DFT results

crystal & system & theory & remark & result \\
\hline
tetragonal HfO$_2$ (P42/nmc) whose cation sites are 3.12% Gd and 3.12% Sc and whose O sites are 1.56% vacant for charge compensation & unstressed, disorder represented by a single Hf$_{30}$GdScO$_{63}$ quasirandom cell & HSE06 hybrid DFT & not checked against measurements; the tetragonal cell is distorted, and is tetragonal only on average; 4f levels left out & theoretical bandgap (counting any defect levels) 6.0 eV \\
SiH$_3$ on acac-precovered Ru(0001) (2.5 acac/nm²) & 1.59 nm² cell, acac: acetylacetonate & rev-vdW-DF2 & - & q$_{Bader}$(ads) 0.03 e; work function change upon adsorption, ΔΦ -0.06 eV; highest harmonic wavenumber of the adsorbate 2042 cm⁻¹ \\
the gas-phase dissociative electron attachment e⁻ + AsCl2(SH) → AsCl(SH)⁻ + Cl & - & B2GP-PLYP-D3(BJ)//ωB97X-D3(BJ) & not checked against measurements & thermochemical onset at 0 K 1.31 eV \\
amorphous Si3N4 with 4.3 NH2 and 4.3 NH per nm² & reaction Ru(chd)(CO)3 → RuC9H8O3(NH2)* (in which the surface's Si-N bond parts, with what it took from the surface in brackets; Ru(chd)(CO)3 = tricarbonyl(1,3-cyclohexadiene)ruthenium) at a full inhibitor layer of acetic acid (bound by AcOH + NH2* → C2H3O2* + NH3; 4.3 per nm²), less one molecule per cell,, 1.16 nm² cell, gas at 10 Pa & transition-state theory on ωB97M-V//r2SCAN+rVV10 & not checked against measurements; its edge-sharing tetrahedra may be unusually reactive; one patch of a glass that a learned potential made; the slab has a lower form; with estimated vibrations & Arrhenius activation energy for reaction from the adsorbed state (250 °C) 1.46 eV; log10(k/s⁻¹) from the adsorbed state at 250 °C -3.2; lg(k$_{rev}$/s⁻¹), T = 250 °C -1.0; log10 of the forward rate per site in s⁻¹ at 250 °C, ignoring the reverse reaction -9.6 \\
gas-phase reaction Zn(iBu)2 → Zn(iBu) + iBu & - & a collision-limit estimate on ωB97M(2)//PBE0-D3(BJ) & not checked against measurements & maximum possible log10 k∞ at 200 °C, k∞ in s⁻¹ -12.3; maximum possible log10 k∞ at 300 °C, k∞ in s⁻¹ -6.5; maximum possible log10 k∞ at 400 °C, k∞ in s⁻¹ -2.4 \\
one Ar atom on free-standing monolayer h-BN with a triangular nine-atom hole (six B and three N) whose 9 rim atoms each carry one H & - & HSE06-D3(BJ) on r2SCAN+rVV10 geometries & r2SCAN+rVV10 missed its lab check on the few such cases measured & physical adsorption energy (negative = energetically favorable) -0.125 eV \\
amorphous In-Ga-Zn oxide (In:Ga:Zn = 1:3:6) & Ga atom (bonded to 4 O at 1.79 to 1.91 Å), defect-free, quenched sample 4 & r2SCAN with semicore states & such values missed their lab check; a learned potential made the glass & ⁷¹Ga quadrupole coupling C_Q (eQV_zz/h) -19.8 MHz \\
amorphous In-Ga-Zn-O (In:Ga:Zn = 5:1:6) & Zn atom (neighbours O at 1.91, 1.91 and 2.05 Å; nearest metal Zn at 2.87 Å; 1.92 Å from the defect) with the most spin in its sphere at an O vacancy (charge +1; the missing O was bonded to 1 In and 2 Zn; nearest metals Zn at 1.9 Å, Zn at 1.9 Å, In at 2.3 Å, Zn at 2.8 Å and Zn at 3.1 Å) & HSE06 on r2SCAN geometries & a learned potential made the glass; it may ionize in a larger cell; this form is never the stable one in HSE06 & s-projected atomic spin population (PAW sphere) 0.038 electrons; p spin population ρ$_p$ inside the atom's PAW sphere 0.041 electrons; d component of the site-projected spin magnetisation (PAW sphere) 0.011 electrons \\
S_Al at the Σ5 (310)[001] STGB of CsCl-type RuAl & 0.84 nm² per solute atom & GGA-PBEsol & not checked against measurements & E$_{seg}$ at the most stable segregation site, relative to a substitutional site in bulk RuAl (negative if bound) -0.83 eV \\
bare Rh(111) & O atom (bonded to Mo, and to Rh of the surface; one of 2 alike) of intact adsorbed MoO2Cl2, coverage 1.01 per nm² & PBEsol ΔSCF on r2SCAN+rVV10 geometries & its lab check passed, but had no case like this; at best metastable, as a reacted form is lower & O 1s XPS peak position on a Fermi-referenced binding-energy scale calibrated with one measured line 530.12 eV \\
gas-phase electron-impact dissociative ionization CF$_2$BrCF$_2$Br + e⁻ → Br⁺ + CF$_2$BrCF$_2$ + 2e⁻ & parent molecule: 1,2-dibromotetrafluoroethane & PBE0-D3(BJ)//ωB97X-D3(BJ) & - & thermochemical onset at 0 K 14.50 eV \\
the reaction Ti(N(CH3)2)(Cp)* → Ti(N(CH3)2)* + (Cp)* on Si/Ti-terminated C54-TiSi2(131) (axes a < b < c) & - & harmonic transition-state theory on rev-vdW-DF2 & this method missed its lab check on barriers; a much lower path may exist; the saddle is mainly another motion than the bond's breaking & log₁₀ of the forward rate constant k$_f$ (s⁻¹) at 200 °C -8.6; log₁₀ of the forward rate constant k$_f$ (s⁻¹) at 300 °C -4.6; log₁₀ of the forward rate constant k$_f$ (s⁻¹) at 400 °C -1.8; log10 of the reverse reaction rate per site in s⁻¹ at unit coverages and 300 °C 2.5 \\